Calculated properties

Pd₆La₂Sb [C2/m, no. 12] | r2SCAN | real part of the dielectric function at 633 nm: 1.3 | imaginary part of the dielectric function at 633 nm: 16
Ag₃CuCa₄ [Pmm2, no. 25] | r2SCAN | real part of the dielectric function at 633 nm: -11 | imaginary part of the dielectric function at 633 nm: 11
AuY₆Se₃S₂ [C2/m, no. 12] | r2SCAN | real part of the dielectric function at 633 nm: -4.5 | imaginary part of the dielectric function at 633 nm: 9.3
Mo₄W₃V [Pmmm, no. 47] | r2SCAN | real part of the dielectric function at 633 nm: -0.78 | imaginary part of the dielectric function at 633 nm: 26